Simulation summary

According to transition-state theory on rev-vdW-DF2//r2SCAN+rVV10, the reaction O-H* + Hf(MeCp)2Me2 → O-Hf(MeCp)2Me* + CH4 (Hf(MeCp)2Me2 = dimethylbis(methylcyclopentadienyl)hafnium) on amorphous HfO2 with 6.7 OH per nm² (1.19 nm² cell, gas at 10 Pa) (remark: this method missed its lab check on sticking probabilities; a higher saddle may lie on the way; an approximate top, which may be no true saddle; one patch of a glass that a learned potential made) has a log10 of the reverse rate constant in s⁻¹ (250 °C) of -11.2 and a log10 of the reaction probability per collision (250 °C) of -4.8.

At the r2SCAN level, shear displacement by [100] across the (001) plane in nickel disilicide (Fm-3m, #225) (between atomic planes 1.35 Å apart) shows a slip vector length of 5.386 Å.

According to ωB97M-V//r2SCAN+rVV10, the reaction O-H* + HfCl4 → O-HfCl3* + HCl (first ligand exchange) on hydroxylated monoclinic ZrO2(001), with 7.5 bridging OH per nm² (1.07 nm² cell) (remark: not checked against measurements) has an adsorption energy before reaction (negative if bound) of -2.97 eV, a reaction energy (from the separated reactants to the separated products) of -1.76 eV, a reaction energy (from the separated reactants to the separated products, at the best site found) of -2.31 eV, a reaction energy (from the separated reactants to the adsorbed products, before desorption) of -2.26 eV and a desorption energy of the gaseous product of 0.50 eV.

At the HSE06-D3(BJ)//r2SCAN+rVV10 level, the reaction N-H* + MoO2Cl2 → N-MoO2Cl* + HCl at a full inhibitor layer of dichlorodimethylsilane (bound by SiMe2Cl2 + H* → SiC2H6Cl* + HCl; 2.6 per nm²), less one molecule per cell, on amorphous Si3N4 with 4.3 NH2 and 4.3 NH per nm² (1.16 nm² cell) (remark: not checked against measurements; its edge-sharing tetrahedra may be unusually reactive; one patch of a glass that a learned potential made; the slab has a lower form) shows a reaction energy (from the separated reactants to the separated products) of 0.00 eV.

According to HISS + transition-state theory with a kT/h prefactor, an As dangling bond (backed by two Ga and one As) near the interface of Al2O3 on As-terminated GaAs(001) (1.2 Å into the GaAs from interface 1, the upper As-terminated (001) face of GaAs against Al2O3, total charge 0, reaction: As• + H2 → As-H + H) (remark: one path at one site in one model; the dangling bond's spin starts on another atom; a route with other bond changes is lower; the released atom ends up bonded, not free; not checked against measurements) has a log10 of the zero-point-corrected forward rate per second (at 125 °C) of 4.6, a log10 of the zero-point-corrected forward rate per second (at 400 °C) of 8.2, a log10 of the zero-point-corrected reverse rate per second (at 125 °C) of 4.9 and a log10 of the zero-point-corrected reverse rate per second (at 400 °C) of 8.4.

According to LAK on r2SCAN geometries, a Zn atom (bonded to 5 O; to 4 O without the defect; 3.72 Å from the defect) at an O vacancy holding one H (charge -1; as H on metal; the missing O was bonded to 4 In; nearest metals In at 1.7 Å, In at 2.2 Å, In at 2.3 Å, In at 2.6 Å and In at 3.7 Å) in amorphous In-Ga-Zn oxide (In:Ga:Zn = 5:1:6) (remark: such values missed their lab check; a learned potential made the glass; it may ionize in a larger cell; metals trap two of the electrons, and in HSE06 such forms are almost never as stable as charge +1) has a quadrupole coupling C_Q of ⁶⁷Zn of -26.6 MHz.

At the r2SCAN level, germanium (Fd-3m, #227) (in shear on (111) along [11-2], other stresses relaxed) shows a strain energy (at 21% shear strain) of 113.4 meV/atom, a strain energy (at 24.5% shear strain) of 144.8 meV/atom, a strain energy (at 28% shear strain) of 177.0 meV/atom, a strain energy (at 31.5% shear strain) of 209.2 meV/atom, a strain energy (at 35% shear strain) of 241.5 meV/atom and a strain energy (at 38.5% shear strain) of 273.2 meV/atom.

According to B2GP-PLYP-D3(BJ)//ωB97X-D3(BJ), the electron-induced dipolar dissociation of gaseous BF3(NH3) into F⁻ and BF2(NH3)⁺ (remark: not checked against measurements; a structure keeps a stray imaginary mode) has a thermochemical threshold energy at 0 K of 9.29 eV.

At the HISS level, a Ge DB backed by three Ge atoms near the Ge(001)/SiO2 interface (0.7 Å into the Ge from interface 1, total charge +1, reaction: Ge-H + H on an anion → bare Ge + H2) (remark: one path at one site in one model; not checked against measurements) shows a reverse barrier of 0.38 eV.

At the RPBE on rescaled r2SCAN geometries level, an unsupported 2.16-nm-thick nanosheet with (0001) faces, made of tantalum mononitride (P-6m2, #187) (15 atomic layers, both faces Ta-terminated) (remark: functionals differ widely on its moments) shows a density of states at the Fermi level of 0.240 states/(eV atom).

According to harmonic transition-state theory on RPBE//rev-vdW-DF2, the reaction Ni(tmeda)(C2H5)Cl* → Ni(tmeda)Cl* + C2H5* on Al/Ni-terminated NiAl(110) (tmeda: tetramethylethylenediamine) has a log10 of the forward rate constant in s⁻¹ (200 °C) of 0.9, a log10 of the forward rate constant in s⁻¹ (300 °C) of 3.0, a log10 of the forward rate constant in s⁻¹ (400 °C) of 4.5 and a log10 of the backward rate constant in s⁻¹ (300 °C, per site at unit coverages) of -1.8.

At the RPBE ΔSCF on r2SCAN+rVV10 geometries level, a C atom (in CO; bonded to O, and to 4 W of the surface) of the adsorbed product of the step CoCp(CO)2 → Co(C5H5)(CO)* + CO* on bare W(110) slab (coverage 0.88 per nm²) (remark: not checked against measurements; the product may have lower forms) shows a core-level C 1s binding-energy shift (relative to C bonded to O and Co in gaseous CoCp(CO)2, after adding the adsorbate-free surface's work function) of -3.10 eV.

At the rev-vdW-DF2 level, the reaction Ti(CH3CH(CH3)O)2* → Ti(CH3CH(CH3)O)* + CH3CH(CH3)O* on N/Ti-terminated TiN(100) shows a Ti-O distance in the transition state (breaking bond) of 3.95 Å, a magnitude of the transition state's imaginary frequency (rigid slab) of 44 cm-1, a net Bader charge on the adsorbate in the transition state of -0.10 e and a zero-point correction to the forward barrier of -0.02 eV.

According to PBEsol, In-substituted wurtzite GaN (33.3% cation-site substitution) ((0001) film at -2% biaxial strain, one quasi-random Ga32In16N48 cell) (remark: not checked against measurements) has a lattice constant a of 3.233 Å and a lattice constant c of 5.424 Å.

At the PBEsol level, intergranular diffusion of Cr in fcc Au along the (321)[-111] symmetric tilt CSL boundary (Σ7) (remark: the same calculation in r2SCAN missed its lab check; may depend on the cell's width) shows an activation energy including any defect formation (along [1-45]) of 1.10 eV, an activation energy in the easiest direction minus the bulk's of -0.59 eV and an activation energy in the easiest direction minus the bulk's, plus the segregation energy of -0.59 eV.

According to HSE06 on r2SCAN+rVV10 geometries, a freestanding (11-20)-oriented α-Ga2O3 (corundum structure, R-3c) film 3 cation layers thick (indexed on a 5.0 × 5.0 × 13.4 Å cell, bare) (remark: not checked against measurements; it may have no barrier to the lower form; only metastable; the k-mesh can miss a band edge) has an electron affinity (from the bulk band edge, mean of both faces) of 4.78 eV.